According to r²SCAN, a Ge–H defect pair (Ge_Si–H_i) in silicon (charge -1, C3v symmetry, local vibrational mode: the 2nd highest of 2, a bend or wag of H across its bond to Si, 2-fold degenerate) has a fractional contribution of the defect's hydrogen atom to the kinetic energy of the mode of 0.97.

At the r²SCAN level, a Ga–H defect pair (Ga_Si–H_i) in low quartz (silica) (charge 0, C1 symmetry, local vibrational mode: the only one, mainly a stretch of O-H) shows a fractional contribution of the defect's hydrogen atom to the kinetic energy of the mode of 0.94, a modal KE fraction (O neighbour, 0.98 Å from defect H) of 0.06 and an angle of the mode eigenvector to the crystallographic c axis at the defect's hydrogen atom of 78 °.

According to r²SCAN, a P–C defect pair (P_Si–C_i) in 4H-silicon carbide (4H polytype, charge 0, Cs symmetry, local vibrational mode: the highest of 4, mainly a stretch of C-C) has a fractional contribution of the defect's carbon atom to the kinetic energy of the mode of 0.61, a proportion of the vibrational mode's kinetic energy localised on one carbon atom 1.40 Å from the defect's carbon of 0.36, a fractional contribution of the defect's phosphorus atom to the kinetic energy of the mode of 0.02 and an angle of the mode eigenvector to the crystallographic c axis at the defect's carbon atom of 58 °.

At the r²SCAN level, N on O's site next to Y on Hf's site in monoclinic HfO2 (space group P21/c) (charge +4, at a 3-fold site of O, C1 symmetry, local vibrational mode: the 2nd highest of 3, mainly a stretch of O-N) shows a fractional contribution of the defect's nitrogen atom to the kinetic energy of the mode of 0.62 and a modal KE fraction (O neighbour, 1.28 Å from defect N) of 0.35.